Calculated properties

compound & case & theory & remark & result \\
\hline
HF on α-quartz SiO$_2$(0001) with 9.7 geminal silanols per nm² & intact molecule, surface coverage 0.70 nm^-2 & ωB97M-V//r²SCAN+rVV10 & the same calculation in r2SCAN+rVV10 missed its lab check & E$_{ads}$ (negative for stable adsorption) -0.46 eV \\
EtNH2 adsorbed on bare NiAl(110) & coverage 1.08 per nm², intact & vdW-DF2 & the same calculation in r2SCAN+rVV10 missed its lab check & E$_{ads}$ (negative for stable adsorption) -0.84 eV \\
AlCl3-adsorbed hydroxylated α-Al2O3 (0001) surface, 15.3 bridging OH groups/nm² & undissociated, 0.73 molecules/nm² & rev-vdW-DF2//r²SCAN+rVV10 & not checked against measurements; counts from the monomer, though the vapour can be largely dimers & E$_{ads}$ (negative for stable adsorption) -2.36 eV \\
TiCp2Cl2 adsorbed on bare Cu(111) & intact molecule, surface coverage 1.14 nm^-2 & vdW-DF2 & the same calculation in r2SCAN+rVV10 missed its lab check & E$_{ads}$ (negative for stable adsorption) -0.78 eV \\
Ni(CO)$_4$ on Ni-terminated δ-Ni$_2$Si(100), indexed with b < a < c & - & RPBE//rev-vdW-DF2 & the same calculation in rev-vdW-DF2 missed its lab check; some starts fell apart, so it may be short-lived & adsorption energy (negative values indicate binding) -0.99 eV; formation energy (reference phases: Ni(s), CH$_4$(g), H$_2$O(g), H$_2$(g)) 7.23 eV \\
hexafluorobutadiene adsorbed on hydroxylated monoclinic HfO2(-111), with 2.3 terminal OH and 2.3 bridging OH per nm² & coverage 0.76 per nm², intact & HSE06-D3//r²SCAN+rVV10 & not checked against measurements; a bond of the surface opens & E$_{ads}$ (negative for stable adsorption) -1.04 eV \\
Cu(acac)2 adsorbed on Al-terminated θ-CuAl2(001) precovered with 2.7 C2H5 per nm² & 1.83 nm² cell, acac: acetylacetonate & r²SCAN+rVV10//rev-vdW-DF2 & the same calculation in rev-vdW-DF2 missed its lab check on clean surfaces; the surface itself rearranges; a bond is so stretched that an adsorbate may be little more than its pieces; it may split as it lands & adsorption energy (negative values indicate binding) -4.64 eV; shift in adsorption energy vs. the clean surface (positive if weaker) -0.15 eV \\
GaCl$_3$ on pristine cubic (bixbyite) In$_2$O$_3$(111) & intact molecule, surface coverage 0.56 nm^-2 & rev-vdW-DF2//r²SCAN+rVV10 & not checked against measurements; counts from the monomer, though the vapour can be largely dimers & E$_{ads}$ (negative for stable adsorption) -2.38 eV \\
Ti(OiPr)4 adsorbed on hydroxylated anatase TiO2(001), with 4.7 terminal OH per nm² & intact molecule, surface coverage 0.39 nm^-2 & r²SCAN+rVV10 & not checked against measurements; the real surface's reconstruction is left out & E$_{ads}$ (negative for stable adsorption) -1.90 eV \\
CH$_2$CHCHCH$_2$ adspecies on the Si termination of C54 TiSi$_2$(111) & - & optB88-vdW//rev-vdW-DF2 & the same calculation in rev-vdW-DF2 missed its lab check & adsorption energy (negative values indicate binding) -1.21 eV; E$_{form}$ using CH$_4$ gas and H$_2$ gas as references 3.50 eV \\
RuH2(PF3)4 adsorbed on Ru(0001) & - & optB88-vdW//rev-vdW-DF2 & the same calculation in rev-vdW-DF2 missed its lab check; an adsorbed state has a lower form, perhaps behind a barrier; some starts fell apart, so it may be short-lived & adsorption energy (negative values indicate binding) -0.89 eV; formation energy (reference phases: Ru(s), HF(g), PH$_3$(g), H$_2$(g)) -9.15 eV \\
CH4 adsorbed on 4H-SiC(0001), with one OH on each top Si atom & coverage 1.02 per nm², intact & ωB97M-V//r²SCAN+rVV10 & not checked against measurements; an idealized termination & E$_{ads}$ (negative for stable adsorption) -0.14 eV \\
CHCCHCHCHO/Mo(110) & - & rev-vdW-DF2 & this method missed its lab check & adsorption energy (negative values indicate binding) -6.22 eV; formation energy w.r.t. CH$_4$(g) + H$_2$O(g) + H$_2$(g) 2.89 eV \\
MeCHO adsorbed on bare β-Mo2N(001) & intact molecule, surface coverage 0.69 nm^-2 & r²SCAN+rVV10 & this method missed its lab check; the surface is metastable, as it has a lower form & E$_{ads}$ (negative for stable adsorption) -2.23 eV \\
N$_2$ on free-standing single-layer h-BN & intact molecule, surface coverage 0.74 nm^-2 & HSE06-D3//r²SCAN+rVV10 & not checked against measurements & E$_{ads}$ (negative for stable adsorption) -0.11 eV \\
HNMe2 adsorbed on hydroxylated monoclinic ZrO2(-111), with 4.5 bridging OH per nm² & coverage 0.75 per nm², intact & RPBE-D3//r²SCAN+rVV10 & not checked against measurements & E$_{ads}$ (negative for stable adsorption) -1.24 eV \\
BH$_2$Br/W(110) & - & RPBE//rev-vdW-DF2 & the same calculation in rev-vdW-DF2 missed its lab check & adsorption energy (negative values indicate binding) -2.31 eV; formation energy w.r.t. BH$_3$(g) + HBr(g) + H$_2$(g) -3.10 eV \\
imidazole adsorbed on β-Si3N4(0001) with 6.0 F and 6.0 NH per nm² & intact molecule, surface coverage 0.67 nm^-2 & RPBE-D3//r²SCAN+rVV10 & not checked against measurements & E$_{ads}$ (negative for stable adsorption) -0.51 eV \\
atomic N adsorbed on Si0.5Ge0.5(100)-(2×1), with one H on each dimer atom & θ = 0.82 nm⁻² & r²SCAN+rVV10 & not checked against measurements; one random arrangement of the alloy; at best metastable, as a reacted form is lower in r2SCAN+rVV10; a bond of the surface opens & E$_{ads}$ (negative for stable adsorption) -4.24 eV; adsorption energy relative to ½ N$_2$ 0.55 eV \\
SiH3OCH(CH2N(CH3)2)(CH3) adsorbed on Ni/Si-terminated NiSi(010) (axes b < a < c) & - & RPBE//rev-vdW-DF2 & the same calculation in rev-vdW-DF2 missed its lab check & adsorption energy (negative values indicate binding) 0.30 eV; formation energy with gas-phase CH$_4$, NH$_3$, H$_2$O, SiH$_4$ and H$_2$ molecules as reference 5.56 eV \\
NF$_3$ adsorption on NH$_2$- and H-covered Si(100)-2×1, one NH$_2$ and one H per dimer, all NH$_2$ on the same side of the row & intact molecule, surface coverage 0.85 nm^-2 & r²SCAN+rVV10 & not checked against measurements; at best metastable, as a reacted form is lower in r2SCAN+rVV10 & E$_{ads}$ (negative for stable adsorption) -0.18 eV \\
Zr(NEtMe)4 adsorbed on bare CoSi2(111), ending in a Si-Co-Si trilayer & intact molecule, surface coverage 0.91 nm^-2 & r²SCAN+rVV10 & not checked against measurements & E$_{ads}$ (negative for stable adsorption) -3.97 eV \\
trisilylamine adsorbed on Ir(111), with a quarter layer of O in fcc hollows (2×2) & intact molecule, surface coverage 0.98 nm^-2 & vdW-DF2 & not checked against measurements; at best metastable, as a reacted form is lower in r2SCAN+rVV10 & E$_{ads}$ (negative for stable adsorption) -0.53 eV \\
AlMe3 adsorbed on a free monolayer of MoS2 & intact molecule, surface coverage 0.72 nm^-2 & rev-vdW-DF2//r²SCAN+rVV10 & not checked against measurements; counts from the monomer, though the vapour can be largely dimers & E$_{ads}$ (negative for stable adsorption) -0.51 eV \\